## ScHfZr4Ge4 (P4/m)
r2SCAN meta-GGA results
elastic constant (C11): 247 GPa
elastic constant (C12): 57.6 GPa
elastic constant (C13): 80.4 GPa
elastic constant (C33): 204 GPa
elastic constant (C44): 101 GPa
elastic constant (C66): 71.5 GPa

## La2SnTe (C2/c)
r²SCAN+rVV10 results
electrons per atom (filled shells, La 5d): 2.0
band centre from the Fermi level (filled shells, La 5d): -2.00 eV
electrons per atom (filled shells, La 4f): 0.1
band centre from the Fermi level (filled shells, La 4f): -1.36 eV
electrons per atom (filled shells, Sn 5s): 1.4
band centre from the Fermi level (filled shells, Sn 5s): -6.44 eV

## TlCuPtCl6 (P312)
r²SCAN+rVV10 results
electron mass (in the ab plane): 1.5 m_e
electron mass (along c): 1.3 m_e

## Rh3In2Sn (P-3m1)
r2SCAN meta-GGA results
magnetisation: 0.086 T
spin polarisation at Fermi level: -13 %

## TiTa5Ru6 (Immm)
r2SCAN meta-GGA results
unscreened plasma energy of free electrons: 3.91 eV
least unscreened plasma energy over polarisations: 3.50 eV
lowest plasmon: 11.38 eV
sunlight absorbed by an opaque piece: 41 %
daylight through a 10 nm film: 16 %
width of hyperbolic range: 0.00 eV

## AuSb4 (P21/c)
r²SCAN+rVV10 results
mean Bader basin volume (Au): 24.8 Å³
mean Bader basin volume (Sb): 29.2 Å³

## KVO(PO4) (P212121)
HSE06 hybrid DFT results
computed least direct gap: 4.46 eV

## PtAg3 (R-3m)
r2SCAN meta-GGA results
plasma frequency: 7.34 eV
rms Fermi velocity: 10.2 ×10⁵ m/s
resistivity times mean free path: 9.59 ×10⁻¹⁶ Ω m²
lowest plasma frequency: 6.12 eV
highest plasma frequency: 7.87 eV
resistivity times mean free path along best axis: 8.06 ×10⁻¹⁶ Ω m²

## NbV2 (Fd-3m)
r2SCAN meta-GGA results
unscreened plasma energy of free electrons: 3.32 eV
lowest plasmon: 10.24 eV
sunlight absorbed by an opaque piece: 37 %
daylight through a 10 nm film: 11 %
mean interband ε2 from 800 to 2500 nm: 48

## La3Pd3Ga8 (Immm)
r2SCAN meta-GGA results
elastic constant (C44): 46.1 GPa
elastic constant (C55): 47.8 GPa
elastic constant (C66): 62.9 GPa

## KFeZrSe3 (P21/m)
r²SCAN+rVV10 results
net magnetic moment: 0.00 μB/atom

## CaLaIr2Al (Imm2)
r2SCAN meta-GGA results
interband ε2 (3 eV): 15
interband ε2 (5 eV): 7.0

## C6H16GeI2P2 (P-1)
r²SCAN+rVV10 shifted to the HSE06 gap results
refractive index at long wavelengths: 1.95
electronic permittivity: 3.82
refractive index at 589 nm: 2.03
birefringence at long wavelengths: 0.244
birefringence at 589 nm: 0.327
Abbe number: 15

## Pd2Sn4Sb (R-3m)
r2SCAN meta-GGA results
width of hyperbolic range: 0.00 eV
mean interband ε2 from 800 to 2500 nm: 49

## Hf4Ru2In5 (P2/m)
r2SCAN meta-GGA results
colour CIELAB (L*): 78
colour CIELAB (a*): 2
colour CIELAB (b*): 1
colour CIELAB (C*): 2

## TlAg2AsSe4 (I222)
r²SCAN+rVV10 results
interband onset: 1.05 eV
sunlight absorbed by an opaque piece: 68 %
daylight through a 10 nm film: 49 %
width of hyperbolic range: 0.00 eV
mean interband ε2 from 800 to 2500 nm: 1.1

## Mn2NiAuN (P4/mmm)
r2SCAN meta-GGA results
electrons per atom (filled shells, N 2p): 4.4
band centre from the Fermi level (filled shells, N 2p): -6.00 eV

## Ag2Au7 (P-62m)
r2SCAN meta-GGA results
shear modulus: 17.2 GPa
Young's modulus: 49.7 GPa
Poisson ratio: 0.44
density: 16.7 g/cm³
hydrostatic bulk modulus: 138 GPa
universal anisotropy index: 2.9

## Ba3CaAu (Pm-3m)
r2SCAN meta-GGA results
unscreened plasma energy of free electrons: 2.40 eV
lowest plasmon: 3.61 eV
width of clear window above plasmon: 0.00 eV
plasmonic quality −ε1/ε2 at 633 nm: 1.6
sunlight absorbed by an opaque piece: 35 %
daylight through a 10 nm film: 63 %

## La5Rh4 (Pnma)
r2SCAN meta-GGA results
mean Bader basin volume (La): 22.9 Å³
mean Bader basin volume (Rh): 27.3 Å³

## Mg4ZnTa3N8 (R-3m)
r2SCAN meta-GGA results
unscreened plasma energy of free electrons: 3.25 eV
least unscreened plasma energy over polarisations: 2.58 eV
lowest plasmon: 1.22 eV
width of clear window above plasmon: 0.28 eV
sunlight absorbed by an opaque piece: 70 %
daylight through a 10 nm film: 75 %

## Ca2S (R-3m)
r²SCAN+rVV10 results
formation energy: -1.60 eV/atom

## Sc2BiS (R3m)
r2SCAN meta-GGA results
volume: 21.8 Å³/atom

## LiRhZnSn (F-43m)
r2SCAN meta-GGA results
colour CIELAB (L*): 70
colour CIELAB (a*): -1
colour CIELAB (b*): -2
colour CIELAB (C*): 3